First-principles data

reaction [In(H3SiO4)(H2O)5]²⁺ + H3SiO4⁻ ⇌ [In(H3SiO4)2(H2O)4]⁺ + H2O in aqueous solution, ligand, in any protonation state: silicate by PBE0-D3(BJ)/SMD//B3LYP-D4 with 12 explicit outer waters (remark: the same calculation in ωB97M-V/SMD missed its lab check; the method's mean absolute error on like measurements is 2.2 log units) => log10 of the binding constant at 25 °C 3.4
ligand exchange reaction [Co(H2O)6]³⁺ + CH2N5⁻ → [Co(CH2N5)(H2O)5]²⁺ + H2O in water, ligand, in any protonation state: 5-aminotetrazolate by ωB97M-V/SMD//B3LYP-D4 with no outer waters (remark: this method missed its lab check; the method's mean absolute error on like measurements is 8.1 log units; a ligand is largely a radical, so the oxidation state is only formal) => log10 of the binding constant at 25 °C 27.0, standard Gibbs energy of reaction at 25 °C -154.1 kJ/mol
[Fe(C2H7NO)(H2O)5]³⁺ + C2H7NO ⇌ [Fe(C2H8NO)2(OH)2(H2O)2]³⁺ + H2O in water, ligand, in any protonation state: ethanolamine by LC-ωPBE-D3(BJ)/SMD//B3LYP-D4 with no outer waters (remark: the same calculation in ωB97M-V/SMD missed its lab check; the method's mean absolute error on like measurements is 8.8 log units) => log10 of the binding constant at 25 °C 9.4
reaction [Ag(H2O)5]⁺ + C3H3N2⁻ ⇌ [Ag(C3H4N2)(OH)] + 4 H2O in aqueous solution, ligand, in any protonation state: pyrazole by PBE0-D3(BJ)/SMD//B3LYP-D4 with no outer waters (remark: the same calculation in ωB97M-V/SMD missed its lab check; the method's mean absolute error on like measurements is 8.8 log units; a structure keeps a stray imaginary mode) => log10 of the binding constant at 25 °C 17.2
reaction [Cu(H2O)4]⁺ + C2H2N3⁻ ⇌ [Cu(C2H3N3)(OH)] + 3 H2O in aqueous solution, ligand, in any protonation state: 1,2,4-triazole by ωB97M-V/SMD//B3LYP-D4 with 12 explicit outer waters (remark: this method missed its lab check; the method's mean absolute error on like measurements is 1.8 log units) => log10 of the binding constant at 25 °C 5.4, standard Gibbs energy of reaction at 25 °C -30.7 kJ/mol
complex formation in water ([SnF(H2O)3]⁺ + F⁻ ⇄ [SnF2(H2O)] + 2 H2O) by ωB97M-V/C-PCM//B3LYP-D4 with no outer waters (remark: the same calculation in ωB97M-V/SMD missed its lab check) => log10 of the binding constant at 25 °C 21.1
binding of SO4²⁻ to [Pd(H2O)4]²⁺ yielding [Pd(SO4)(H2O)3] + H2O in aqueous solution, ligand, in any protonation state: sulfate by LC-ωPBE-D3(BJ)/SMD//B3LYP-D4 with no outer waters (remark: the same calculation in ωB97M-V/SMD missed its lab check; the method's mean absolute error on like measurements is 8.8 log units) => log10 of the binding constant at 25 °C 15.6
the aqueous equilibrium [Fe(CN)5(H2O)]³⁻ + CN⁻ ⇌ [Fe(CN)6]⁴⁻ + H2O, ligand, in any protonation state: cyanide by r2SCAN-D4/SMD//B3LYP-D4 with no outer waters (remark: the same calculation in ωB97M-V/SMD missed its lab check; the method's mean absolute error on like measurements is 8.8 log units; a species may have a lower form) => log10 of the binding constant at 25 °C 13.1